First-principles data

Q: What does QSGW give for zinc-blende beryllium sulfide (F4̄3m, cubic) (at the r2SCAN geometry)?
A: The calculated smallest direct band-gap energy E_g,dir is 8.10 eV.

Q: What does PBE+D3 give for orthorhombic Ba2SiO4 (Pnma)?
A: The calculated smallest direct band-gap energy E_g,dir is 4.93 eV.